SrY<sub>2</sub>Ta<sub>2</sub>O<sub>9</sub> (I4/mmm), at 4 GPa / DFT-r2SCAN / lattice constant a: 3.892 Å / length of lattice vector c: 24.14 Å / volumetric mass density: 7.003 g/cm³ / avg. NN distance r<sub>NN</sub>: 2.069 Å
Co<sub>3</sub>NiSi<sub>8</sub> (C2/m), +2% uniaxial strain along [100] / GFN1-xTB (tight binding) / cell volume per atom: 14.0 Å^3/atom
BiSbS<sub>3</sub> (Cm) / PBE+D3(BJ) / cell volume per atom: 24.1 Å^3/atom
Hf<sub>2</sub>NbTi<sub>2</sub>C<sub>5</sub> (R3m), +1.5% biaxial strain in the (0001) plane / DFT-PBE / near-Fermi-level density of states (DOS, window half-width ≈ 0.2 eV): 0.234 states/eV per atom / ΔE vs. the undeformed cell: 8.427 meV atom⁻¹ / avg. in-plane stress (+ = tension): 7.860 GPa
Ti<sub>7</sub>Nb<sub>2</sub> (P-6m2) / DFT-PBE / near-Fermi-level density of states (DOS, window half-width ≈ 0.2 eV): 1.304 states/eV per atom
Ti<sub>3</sub>Hf<sub>3</sub>C<sub>4</sub>Si<sub>2</sub> (P3m1) / DFT-PBEsol / ΔE<sub>f</sub>: -0.90 eV atom⁻¹
RuIrGeSi (P4mm) / DFT-PBEsol (remark: without LO-TO splitting) / highest Γ-point phonon frequency: 396 1/cm
willemite-II Si<sub>3</sub>N<sub>4</sub> (I-43d), +1% biaxial strain in the (001) plane / DFT (LDA) / ΔE vs. the undeformed cell: 2.145 meV atom⁻¹ / avg. in-plane stress (+ = tension): 3.642 GPa
CoPtFe (P3m1) / PW91 / net magnetization: 1.57 μB/atom
ZrMoN2 (P4/mmm), on the lattice of ZrHfN2 / PW91 / near-Fermi-level density of states (DOS, window half-width ≈ 0.2 eV): 0.726 states/eV per atom / Fermi velocity averaged over the Fermi surface: 4.651 10⁵ m/s
NiCuZn<sub>4</sub> (P6/mmm) / DFT-PBEsol / near-Fermi-level density of states (DOS, window half-width ≈ 0.2 eV): 0.288 states/eV per atom
HfTi<sub>2</sub>TaO<sub>8</sub> (Cmmm) / DFT-r2SCAN / calculated band gap: 0.00 eV
Ga<sub>6</sub>BAs<sub>3</sub>Sb<sub>4</sub> (R3m) / DFT-PBE / ΔE<sub>f</sub>: -0.09 eV atom⁻¹
AgIn (Pm) / DFT-r2SCAN / lattice constant a: 5.474 Å / unit-cell parameter b: 4.698 Å / length of lattice vector c: 8.405 Å / volumetric mass density: 8.824 g/cm³ / avg. NN distance r<sub>NN</sub>: 2.884 Å / β angle of the conventional unit cell: 104.2 deg
MgPb<sub>4</sub>SSe<sub>4</sub> (I4mm) / DFT-PBE / cell volume per atom: 28.1 Å^3/atom
Cu2InAlO4 (C2/m), +0.5% biaxial strain in the (001) plane / DFT-HSE06 / calculated direct gap E<sub>g</sub>,dir: 2.602 eV